DFT results

## SrNb$_8$O$_{14}$ (strontium niobium oxide) (Pbam)
r2SCAN results
rms displacement at 298 K (O, a): 0.074 Å
rms displacement at 298 K (O, b): 0.071 Å
rms displacement at 298 K (O, c): 0.076 Å

## CuGeO3 (P21/c)
r2SCAN results
rms displacement at 298 K (O, a): 0.074 Å
rms displacement at 298 K (O, b): 0.079 Å
rms displacement at 298 K (O, c): 0.074 Å

## LiBa2B5O10 (P21/m)
r2SCAN results
rms displacement at 298 K (Li, a): 0.102 Å
rms displacement at 298 K (Li, b): 0.103 Å
rms displacement at 298 K (Li, c): 0.099 Å
rms displacement at 298 K (Ba, a): 0.089 Å
rms displacement at 298 K (Ba, b): 0.096 Å
rms displacement at 298 K (Ba, c): 0.093 Å

## BaGdCuTe$_3$ (barium gadolinium copper telluride) (Cmcm)
r²SCAN+rVV10 results
rms displacement at 298 K (Ba, a): 0.096 Å
rms displacement at 298 K (Ba, b): 0.120 Å
rms displacement at 298 K (Ba, c): 0.146 Å
rms displacement at 298 K (Gd, a): 0.098 Å
rms displacement at 298 K (Gd, b): 0.110 Å
rms displacement at 298 K (Gd, c): 0.101 Å

## LaCO (C2/m)
r2SCAN results
rms displacement at 298 K (La, a): 0.072 Å
rms displacement at 298 K (La, b): 0.075 Å
rms displacement at 298 K (La, c): 0.081 Å
rms displacement at 298 K (C, a): 0.108 Å
rms displacement at 298 K (C, b): 0.127 Å
rms displacement at 298 K (C, c): 0.097 Å

## Sc$_2$Cu$_2$Ba$_3$O$_5$S$_2$ (I4/mmm)
r2SCAN results
rms displacement at 298 K (Ba, c): 0.096 Å
rms displacement at 298 K (Ba, perpendicular to c): 0.081 Å
rms displacement at 298 K (Cu, c): 0.124 Å
rms displacement at 298 K (Cu, perpendicular to c): 0.170 Å
rms displacement at 298 K (Sc, c): 0.076 Å
rms displacement at 298 K (Sc, perpendicular to c): 0.064 Å

## Ba2MgGe2O7 (P-421m)
r2SCAN results
rms displacement at 298 K (O, c): 0.094 Å
rms displacement at 298 K (O, perpendicular to c): 0.106 Å

## C$_6$H$_6$Li$_2$O$_6$ (C2/m)
r²SCAN+rVV10 results
rms displacement at 298 K (C, a): 0.099 Å
rms displacement at 298 K (C, b): 0.134 Å
rms displacement at 298 K (C, c): 0.091 Å
rms displacement at 298 K (O, a): 0.114 Å
rms displacement at 298 K (O, b): 0.158 Å
rms displacement at 298 K (O, c): 0.119 Å

## LaV$_3$O$_9$ (lanthanum vanadium oxide) (P2$_1$/m)
r2SCAN results
rms displacement at 298 K (La, a): 0.086 Å
rms displacement at 298 K (La, b): 0.116 Å
rms displacement at 298 K (La, c): 0.080 Å
rms displacement at 298 K (V, a): 0.090 Å
rms displacement at 298 K (V, b): 0.080 Å
rms displacement at 298 K (V, c): 0.075 Å

## MgB12C2 (Imma)
r2SCAN results
rms displacement at 298 K (C, a): 0.050 Å
rms displacement at 298 K (C, b): 0.054 Å
rms displacement at 298 K (C, c): 0.052 Å

## Na2CdCl4 (Pbam)
r2SCAN results
rms displacement at 298 K (Na, a): 0.155 Å
rms displacement at 298 K (Na, b): 0.211 Å
rms displacement at 298 K (Na, c): 0.150 Å
rms displacement at 298 K (Cd, a): 0.140 Å
rms displacement at 298 K (Cd, b): 0.130 Å
rms displacement at 298 K (Cd, c): 0.123 Å

## SrCdAsH (P63mc)
r2SCAN results
rms displacement at 298 K (Sr, c): 0.100 Å
rms displacement at 298 K (Sr, perpendicular to c): 0.100 Å
rms displacement at 298 K (Cd, c): 0.105 Å
rms displacement at 298 K (Cd, perpendicular to c): 0.103 Å
rms displacement at 298 K (As, c): 0.104 Å
rms displacement at 298 K (As, perpendicular to c): 0.087 Å

## HfZr$_2$Pd$_4$Sb$_4$ (hafnium zirconium palladium antimonide) (I$\bar{4}$2m)
r2SCAN results
rms displacement at 298 K (Sb, c): 0.076 Å
rms displacement at 298 K (Sb, perpendicular to c): 0.076 Å

## Ca$_2$N$_2$F (C2/c)
r2SCAN results
rms displacement at 298 K (Ca, a): 0.085 Å
rms displacement at 298 K (Ca, b): 0.099 Å
rms displacement at 298 K (Ca, c): 0.084 Å
rms displacement at 298 K (N, a): 0.094 Å
rms displacement at 298 K (N, b): 0.091 Å
rms displacement at 298 K (N, c): 0.088 Å

## Na$_2$Ge$_3$P$_3$ (C2/m)
r2SCAN results
rms displacement at 298 K (P, a): 0.115 Å
rms displacement at 298 K (P, b): 0.094 Å
rms displacement at 298 K (P, c): 0.110 Å

## Na3GaS3 (P21/c)
r2SCAN results
rms displacement at 298 K (Na, a): 0.176 Å
rms displacement at 298 K (Na, b): 0.156 Å
rms displacement at 298 K (Na, c): 0.177 Å
rms displacement at 298 K (Ga, a): 0.120 Å
rms displacement at 298 K (Ga, b): 0.126 Å
rms displacement at 298 K (Ga, c): 0.120 Å

## Na$_3$AlH$_2$P$_2$O$_9$ (C2/m)
r2SCAN results
rms displacement at 298 K (H, a): 0.142 Å
rms displacement at 298 K (H, b): 0.168 Å
rms displacement at 298 K (H, c): 0.151 Å
rms displacement at 298 K (P, a): 0.075 Å
rms displacement at 298 K (P, b): 0.076 Å
rms displacement at 298 K (P, c): 0.078 Å

## BaSr$_5$O$_6$ (barium strontium oxide) (C2/m)
r2SCAN results
rms displacement at 298 K (Ba, a): 0.083 Å
rms displacement at 298 K (Ba, b): 0.083 Å
rms displacement at 298 K (Ba, c): 0.084 Å
rms displacement at 298 K (Sr, a): 0.081 Å
rms displacement at 298 K (Sr, b): 0.081 Å
rms displacement at 298 K (Sr, c): 0.080 Å

## Rb2Al2Si3O10 (Fdd2)
r2SCAN results
rms displacement at 298 K (Rb, a): 0.204 Å
rms displacement at 298 K (Rb, b): 0.166 Å
rms displacement at 298 K (Rb, c): 0.156 Å
rms displacement at 298 K (Al, a): 0.095 Å
rms displacement at 298 K (Al, b): 0.085 Å
rms displacement at 298 K (Al, c): 0.083 Å

## Zn$_2$SiO$_4$ phase IV
r2SCAN results
rms displacement at 298 K (Zn, a): 0.083 Å
rms displacement at 298 K (Zn, b): 0.091 Å
rms displacement at 298 K (Zn, c): 0.090 Å
rms displacement at 298 K (Si, a): 0.070 Å
rms displacement at 298 K (Si, b): 0.070 Å
rms displacement at 298 K (Si, c): 0.071 Å

## ZrCuNS (R$\bar{3}$m)
r2SCAN results
rms displacement at 298 K (Cu, c): 0.122 Å
rms displacement at 298 K (Cu, perpendicular to c): 0.116 Å
rms displacement at 298 K (Zr, c): 0.064 Å
rms displacement at 298 K (Zr, perpendicular to c): 0.061 Å
rms displacement at 298 K (N, c): 0.068 Å
rms displacement at 298 K (N, perpendicular to c): 0.070 Å

## Ba$_2$GeS$_4$ (Pnma)
r²SCAN+rVV10 results
rms displacement at 298 K (S, a): 0.125 Å
rms displacement at 298 K (S, b): 0.144 Å
rms displacement at 298 K (S, c): 0.154 Å

## Ba2Co(OH)6 (P21/c)
r²SCAN+U results
rms displacement at 298 K (Ba, a): 0.108 Å
rms displacement at 298 K (Ba, b): 0.110 Å
rms displacement at 298 K (Ba, c): 0.104 Å
rms displacement at 298 K (Co, a): 0.104 Å
rms displacement at 298 K (Co, b): 0.105 Å
rms displacement at 298 K (Co, c): 0.097 Å

## RuZnSbO$_6$ (P4$_2$nm)
r2SCAN results
rms displacement at 298 K (Zn, c): 0.061 Å
rms displacement at 298 K (Zn, perpendicular to c): 0.080 Å
rms displacement at 298 K (Ru, c): 0.048 Å
rms displacement at 298 K (Ru, perpendicular to c): 0.054 Å
rms displacement at 298 K (Sb, c): 0.050 Å
rms displacement at 298 K (Sb, perpendicular to c): 0.056 Å